[optB88-vdW//r2SCAN+rVV10] clean Mo(110), reaction MoOCl4 → MoOCl3* + Cl* at a full inhibitor layer of butylphosphonic acid (bound by BuPO3H2 → PC4H10O3* + ½ H2; 5.9 per nm²), less one molecule per cell,, 1.54 nm² supercell (remark: not checked against measurements; the inhibitors move aside, over an unknown barrier; the reference layer relaxed to a lower form; the top may be a constrained point on the way into the layer): ETS relative to the separated reactants = -0.65 eV
[scalar-relativistic CCSD(T)] isolated neutral N–Cd atom pair, lowest-energy state found, with respect to the isolated atoms (remark: not checked against measurements): interaction energy at a separation of 0.45 Å = 945.2 eV, interaction energy at a separation of 0.5 Å = 701.3 eV, interaction energy at a separation of 0.6 Å = 387.6 eV, interaction energy at a separation of 0.7 Å = 221.1 eV, interaction energy at a separation of 0.8 Å = 132.0 eV, interaction energy at a separation of 0.9 Å = 81.72 eV
[r2SCAN+rVV10//rev-vdW-DF2] surface reaction CH3O_ads → HCHO_ads + H_ads on single-crystal Rh(111) (remark: not checked against measurements; the slab's lower magnetic state isn't used): ΔrE for separately adsorbed species = -0.21 eV
[r2SCAN+rVV10] a free-standing (110) film of 18 cation layers cut from anatase (I41/amd) TiO2, bare (remark: not checked against measurements): cation interlayer distance d_1,2, counted from the surface and averaged over the two sides of the slab = 0.777 angstrom, cation interlayer distance d_2,3, counted from the surface and averaged over the two sides of the slab = 1.665 angstrom, cation interlayer distance d_3,4, counted from the surface and averaged over the two sides of the slab = 1.134 angstrom, cation interlayer distance d_4,5, counted from the surface and averaged over the two sides of the slab = 1.470 angstrom, cation interlayer distance d_5,6, counted from the surface and averaged over the two sides of the slab = 1.244 angstrom, cation interlayer distance d_6,7, counted from the surface and averaged over the two sides of the slab = 1.401 angstrom
[r2SCAN+rVV10 with HSE06 band edges] 2H-molybdenum(IV) selenide, substitutional P on the Mo site (remark: a less sure level; this method missed its lab check): acceptor ionization energy (0/-) = 0.51 eV, (0/-) CTL below the CBM = 0.88 eV
[harmonic transition-state theory on rev-vdW-DF2] the reaction MoO2Cl2* → MoOCl2* + O* on Si-terminated hexagonal MoSi2(10-11) (remark: this method missed its lab check on barriers; the barrier may be too low, as DFT didn't follow the whole path): log10 of the forward rate constant in s⁻¹ at 200 °C = 1.2, log10 of the forward rate constant in s⁻¹ at 300 °C = 3.2, log10 of the forward rate constant in s⁻¹ at 400 °C = 4.6, log10(k_rev/s⁻¹) at 300 °C, per site at unit coverages = -0.8, log10 of the reaction probability per gas-surface collision at 300 °C = 0.0
[r2SCAN+rVV10 with PBEsol's Born charges and ε∞] rutile-structured TiO2 with 1 strontium substituted for titanium and 1 missing oxygen atom per 8 formula units, clamped single-domain crystal at 0 K, lowest-energy atomic arrangement found, optimized at zero stress, space group Cm, referred to ideal rutile axes a ≤ b (remark: this method missed its lab check; a very soft mode makes the permittivity uncertain along one axis; undoped rutile TiO2 comes out much too soft): minimum principal static relative permittivity = 11.8, middle eigenvalue of the static dielectric tensor = 29.0, maximum principal static relative permittivity = 43.8
[PBE0-D3(BJ)/SMD//B3LYP-D4 with 12 explicit outer waters] the aqueous half-reaction [Sn(OH)4(H2O)2] + 2 H⁺ + 2 e⁻ ⇌ [Sn(OH)2(H2O)] + 3 H2O (remark: the method's mean absolute error on like measurements is 0.19 V): E° vs SHE = 0.19 V
[r2SCAN+rVV10] O/GaN(10-10) (atomic adsorption, surface precovered with one OH per top Ga and one H per top N), adsorbate loading of 1.01 per nm² (remark: not checked against measurements; a bond of the surface opens): E_ads (negative for stable adsorption) = -2.25 eV, adsorption energy using one-half the total energy of free O2 as the zero = 0.58 eV
[DFT (r2SCAN)] bixbyite diindium trioxide (#206), F–H defect pair (F_i–H_i), charge 0, atom: O with 1 H at 0.98 Å, 3 In at 2.13 to 2.25 Å, 1 F at 2.51 Å and 2 O at 2.64 to 2.65 Å, 1.0 Å from the defect: O Bader charge q (ground state) = -1.31 e, shift in the QTAIM atomic charge of O from its value in the defect-free crystal = -0.02 e
[r2SCAN-D4//ωB97X-D3(BJ)] gas-phase ion-pair formation e⁻ + GeMe2(vinyl) → GeMe2⁺ + C2H3⁻ + e⁻ (remark: not checked against measurements): 0 K thermochemical limit for the reaction = 9.74 eV
[HSE06 on r2SCAN+rVV10 geometries] a free-standing (100) film of 6 cation layers cut from antipolar orthorhombic (Pbca) HfO2, indexed on a 10.0 × 5.2 × 5.0 Å cell, 2×1 cell, bare (remark: this method missed its lab check; the k-mesh can miss a band edge): average bulk-referenced IP of the two surfaces = 9.48 eV
[DFT (r2SCAN)] Ga-Zn-O in the amorphous phase (Ga:Zn at. ratio 1:5), Zn atom (bonded to 4 O; 2.75 Å from the defect) at an O vacancy holding two H (charge +2; as one H on metal and a hydroxyl; the missing O was bonded to 4 Zn; nearest metals Zn at 2.1 Å, Zn at 2.2 Å, Zn at 2.3 Å, Zn at 2.8 Å and Zn at 3.7 Å) (remark: not checked against measurements; a learned potential made the glass; without the cell's charged background, about 0.2 eV higher per unit of positive charge; with the core hole its sign may differ): initial-state Zn 1s binding energy relative to the average for zinc in the defect-free film = 0.44 eV, ΔEB(Zn 1s, initial state) with respect to the same site in the defect-free cell = 0.31 eV
[r2SCAN+rVV10] an adatom of H on free-standing monolayer MoSi2N4 (remark: depends on the cell's size; not checked against measurements): binding energy of the free neutral atom to the sheet (positive if bound) = 0.62 eV
[optB88-vdW//rev-vdW-DF2] decomposition of adsorbed cyclo[CH2CH2CHCHCH] to adsorbed cyclopentadiene and an adsorbed hydrogen atom on the Hf/N-terminated (100) face of HfN (remark: not checked against measurements; the program warned about an electronic state): ΔrE for separately adsorbed species = -0.12 eV
[RPBE ΔSCF on r2SCAN+rVV10 geometries] bare RuAl(110), Sn atom (in Cl2Sn; bonded to 2 Cl, and to Ru of the surface) of reacted SnCl4 (split into Cl2Sn (on Ru) and 2 × Cl (on Al and Ru)), coverage 1.00 per nm² (remark: not checked against measurements; other products may be lower): Sn 3d5/2 binding energy shift relative to Sn bonded to 4 Cl in gas-phase SnCl4, with the work function of the adsorbate-free surface added = -4.55 eV
[DFT (PBEsol)] MnP-type NiSi with Zn substituted on Si sites at the (110) twin boundary, 1 solute atom per 0.68 nm² (remark: not checked against measurements): impurity segregation energy at the most favourable site with respect to a substitutional lattice site in bulk NiSi (negative = exothermic) = -0.34 eV
[r2SCAN+rVV10//rev-vdW-DF2] COOH adsorbed on Ru(0001) precovered with 1.3 (Cp) per nm², 1.59 nm² cell (remark: the same calculation in rev-vdW-DF2 missed its lab check on clean surfaces; the clean surface's cell may differ in width): change in adsorbate binding energy from the clean surface (positive = weakened, negative = strengthened) = -0.14 eV
[rev-vdW-DF2//r2SCAN+rVV10] NH3 adsorbed on hydroxylated α-Al2O3(0001), with 5.1 terminal OH and 5.1 bridging OH per nm², coverage 0.73 per nm², intact (remark: not checked against measurements; at best metastable, as a reacted form is lower in r2SCAN+rVV10; a bond of the surface opens): E_ads (negative for stable adsorption) = -1.08 eV
[DFT (r2SCAN)] non-crystalline In–Ga–Zn oxide with [In]:[Ga]:[Zn] = 1:1:2, O vacancy (charge +1) (remark: not checked against measurements; a learned potential made the glass; such forms are almost never the stable ones; some sites may ionize in a larger cell; some sites aren't minima in HSE06): standard deviation σ of the entire electron paramagnetic resonance spectrum due to indium, gallium and hydrogen hyperfine splittings, mean of 36 sites = 169.6 mT, smallest overall electron spin resonance rms line width due to In, Ga and H hyperfine structure among 36 sites = 17.0 mT, square root of the second central moment of the full In, Ga and H EPR hyperfine pattern, maximum over 36 sites = 521.9 mT, 1σ spread of ΔB_rms for the full ESR pattern from In, Ga and H hyperfine splittings (36 sites) = 149.8 mT
[binary-encounter-Bethe (BEB) theory on Hartree-Fock orbitals with an ωB97M-V threshold] gaseous MoSCl, name: chlorosulfidomolybdenum (remark: not checked against measurements; Hartree-Fock's electronic state may differ from DFT's): electron collisional ionisation rate coefficient in a Maxwellian plasma with kT_e = 2 eV = 3.9e-16 m³/s, electron collisional ionisation rate coefficient in a Maxwellian plasma with kT_e = 3 eV = 3e-15 m³/s, electron collisional ionisation rate coefficient in a Maxwellian plasma with kT_e = 5 eV = 1.8e-14 m³/s, electron collisional ionisation rate coefficient in a Maxwellian plasma with kT_e = 10 eV = 8.8e-14 m³/s
[DFT (PBEsol)] AlN(10-10), with one NH2 on each top Al and one H on each top N, band of the C-H stretch of CH3 bonded to N (the 2nd highest in wavenumber of 3 such; 2 modes per cell) at the reacting site after the step N-H* + Hf(NEtMe)4 → N-Hf(NEtMe)3* + HNEtMe, 0.9 nm² cell (remark: the product may have lower forms): d_avg of the bonds involved in the stretching mode = 1.112 angstrom
[DFT (r2SCAN)] amorphous In-Ga-Zn oxide (In:Ga:Zn = 1:2:1), O atom (bonded to 1 In and 2 Ga; to 1 In, 2 Ga and 1 Zn without the defect; 1.90 Å from the defect) at interstitial H (charge +1; as a hydroxyl; nearest metals Ga at 2.4 Å, In at 2.6 Å, In at 2.7 Å, In at 2.9 Å and In at 3.0 Å) (remark: such values missed their lab check; a learned potential made the glass; the sign means little, as η is near 1): ¹⁷O QCC (C_Q) = 3.86 MHz, asymmetry parameter η of the electric field gradient tensor = 0.95
[hybrid DFT (HSE06)] polar orthorhombic (Pca21) ZrO2 with Zn on 6.25% of the cation sites and compensating vacancies on 3.12% of the O sites, stress-free, one quasi-random Zr30Zn2O62 cell, single domain, axis 1 the long one and 3 along the polarization as counted from fluorite (remark: not checked against measurements): stiffness tensor element c11 = 305 GPa, stiffness tensor element c22 = 373 GPa, stiffness tensor element c33 = 384 GPa, stiffness tensor element c23 = 128 GPa, stiffness tensor element c13 = 91 GPa, stiffness tensor element c12 = 118 GPa